r²SCAN+rVV10 gives a Cl atom (bonded to P) of intact adsorbed PCl3 on pristine Ru(0001) (adsorbate coverage of 0.99 per nm²) (remark: at best metastable, as a reacted form is lower) a Cl–P bond length of 2.05 angstrom and a z − z(top heavy atom of the adsorbate-free surface) of 3.9 angstrom.